With r2SCAN, we obtain for InNi7Sb2 in I4/mmm, No. 139 a Re εr at 633 nm wavelength of -11 and an optical dielectric constant (imaginary part, 633 nm) of 16.
Calculations on RuMnSc in Imma, No. 74 with r2SCAN yield a Re εr at 633 nm wavelength of -0.98 and an optical dielectric constant (imaginary part, 633 nm) of 24.